Simulation summary

compound  symmetry  theory  result
BeIBr  Ima2, orthorhombic  r²SCAN+rVV10 shifted to the HSE06 gap  refractive index at long wavelengths 1.88; electronic permittivity 3.54; refractive index at 589 nm 1.92; birefringence at long wavelengths 0.062; birefringence at 589 nm 0.067; Abbe number 33
SnBiCsCl6  P312, trigonal  r²SCAN shifted to the HSE06 gap with spin–orbit coupling  refractive index at long wavelengths 1.88; electronic permittivity 3.54; refractive index at 589 nm 1.96; birefringence at long wavelengths 0.017; birefringence at 589 nm 0.021; Abbe number 14
Ta2SrNa2O7  I4/mmm, tetragonal  r²SCAN shifted to the HSE06 gap  refractive index at long wavelengths 1.93; electronic permittivity 3.73; refractive index at 589 nm 1.97; birefringence at long wavelengths 0.048; birefringence at 589 nm 0.048; Abbe number 32
VOF2  Cc, monoclinic  r²SCAN+U shifted to the HSE06 gap  refractive index at long wavelengths 1.85; electronic permittivity 3.44; refractive index at 589 nm 1.92; birefringence at long wavelengths 0.341; birefringence at 589 nm 0.392; Abbe number 17
IrSnCaO6  P-31c, trigonal  r²SCAN shifted to the HSE06 gap  refractive index at long wavelengths 2.44; electronic permittivity 5.97; refractive index at 589 nm 3.24; birefringence at long wavelengths 0.337; birefringence at 589 nm 1.013; onset of direct absorption at 1 per μm 1.95 eV
VZnSrF6  P312, trigonal  r²SCAN+U shifted to the HSE06 gap  refractive index at long wavelengths 1.47; electronic permittivity 2.18; refractive index at 589 nm 1.48; birefringence at long wavelengths 0.007; birefringence at 589 nm 0.007; Abbe number 71
PuNpK2O6  Fm-3m, cubic  r²SCAN shifted to the HSE06 gap  refractive index at long wavelengths 2.14; electronic permittivity 4.58; refractive index at 589 nm 2.24; Abbe number 13; onset of direct absorption at 1 per μm 3.06 eV; computed onset above band gap 0.28 eV
HfCs2BrCl5  I4mm, tetragonal  r²SCAN+rVV10 shifted to the HSE06 gap  refractive index at long wavelengths 1.78; electronic permittivity 3.18; refractive index at 589 nm 1.82; birefringence at long wavelengths 0.017; birefringence at 589 nm 0.020; Abbe number 33
ZnPbCs2O4  I-4, tetragonal  r²SCAN shifted to the HSE06 gap  refractive index at long wavelengths 2.01; electronic permittivity 4.03; refractive index at 589 nm 2.17; birefringence at long wavelengths 0.048; birefringence at 589 nm 0.004; onset of direct absorption at 1 per μm 2.42 eV
C12H14Cl2N2O8  P-1  r²SCAN+rVV10 shifted to the HSE06 gap  refractive index at long wavelengths 1.68; electronic permittivity 2.82; refractive index at 589 nm 1.71; birefringence at long wavelengths 0.228; birefringence at 589 nm 0.251; Abbe number 34
VAgICl6  P1, triclinic  r²SCAN+rVV10 shifted to the HSE06 gap  refractive index at long wavelengths 2.16; electronic permittivity 4.66; refractive index at 589 nm 2.43; birefringence at long wavelengths 0.509; birefringence at 589 nm 0.735; onset of direct absorption at 1 per μm 1.98 eV
Bi3O2Se3  I4/mmm, tetragonal  r²SCAN+rVV10 shifted to the HSE06 gap  refractive index at long wavelengths 3.67; electronic permittivity 13.4; refractive index at 589 nm 4.19; birefringence at long wavelengths 0.770; birefringence at 589 nm 0.765; onset of direct absorption at 1 per μm 1.28 eV
BiAg2Rb4Sb  Amm2, orthorhombic  r²SCAN+rVV10 shifted to the HSE06 gap  refractive index at long wavelengths 2.68; electronic permittivity 7.16; refractive index at 589 nm 3.69; birefringence at long wavelengths 0.470; birefringence at 589 nm 1.009; onset of direct absorption at 1 per μm 2.10 eV
AuMnTl2Br6  P1, triclinic  r²SCAN+U+rVV10 shifted to the HSE06 gap  refractive index at long wavelengths 2.85; electronic permittivity 8.11; refractive index at 589 nm 1.98; birefringence at long wavelengths 0.737; birefringence at 589 nm 0.491; onset of direct absorption at 1 per μm 0.78 eV
BiNaTeS  R3m, rhombohedral  r²SCAN+rVV10 shifted to the HSE06 gap  refractive index at long wavelengths 3.28; electronic permittivity 10.7; refractive index at 589 nm 4.17; birefringence at long wavelengths 0.320; birefringence at 589 nm 0.845; onset of direct absorption at 1 per μm 2.13 eV
TiMgGd2O6  P21/c, monoclinic  r²SCAN shifted to the HSE06 gap  refractive index at long wavelengths 2.09; electronic permittivity 4.38; refractive index at 589 nm 2.14; birefringence at long wavelengths 0.037; birefringence at 589 nm 0.040; Abbe number 33
AgSrBaSb  F-43m, cubic  r²SCAN+rVV10 shifted to the HSE06 gap  refractive index at long wavelengths 4.90; electronic permittivity 24.0; refractive index at 589 nm 2.50; onset of direct absorption at 1 per μm 0.87 eV; computed onset above band gap 0.49 eV; onset of direct absorption at 10 per μm 0.90 eV
Ca2BaGeBr8  P2/m, monoclinic  r²SCAN+rVV10 shifted to the HSE06 gap  refractive index at long wavelengths 1.92; electronic permittivity 3.69; refractive index at 589 nm 1.99; birefringence at long wavelengths 0.019; birefringence at 589 nm 0.014; Abbe number 19
N2H9AsO4  P21/c, monoclinic  r²SCAN+rVV10 shifted to the HSE06 gap  refractive index at long wavelengths 1.56; electronic permittivity 2.44; refractive index at 589 nm 1.57; birefringence at long wavelengths 0.026; birefringence at 589 nm 0.027; Abbe number 62
CrLi3H7  Cm, monoclinic  r²SCAN shifted to the HSE06 gap  refractive index at long wavelengths 1.96; electronic permittivity 3.86; refractive index at 589 nm 2.03; birefringence at long wavelengths 0.091; birefringence at 589 nm 0.097; Abbe number 22
CoLaH6  R-3m, rhombohedral  r²SCAN shifted to the HSE06 gap  refractive index at long wavelengths 2.38; electronic permittivity 5.68; refractive index at 589 nm 2.50; birefringence at long wavelengths 0.030; birefringence at 589 nm 0.040; Abbe number 16
Ac2NpO6  Pnnm  r²SCAN shifted to the HSE06 gap  refractive index at long wavelengths 1.86; electronic permittivity 3.46; refractive index at 589 nm 1.90; birefringence at long wavelengths 0.076; birefringence at 589 nm 0.080; Abbe number 36
SnCdPb2Cl8  P2/m, monoclinic  r²SCAN shifted to the HSE06 gap with spin–orbit coupling  refractive index at long wavelengths 2.06; electronic permittivity 4.23; refractive index at 589 nm 2.15; birefringence at long wavelengths 0.038; birefringence at 589 nm 0.029; Abbe number 14
CaSrTe2  P4/mmm, tetragonal  r²SCAN+rVV10 shifted to the HSE06 gap  refractive index at long wavelengths 2.38; electronic permittivity 5.67; refractive index at 589 nm 2.56; birefringence at long wavelengths 0.001; birefringence at 589 nm 0.001; onset of direct absorption at 1 per μm 3.19 eV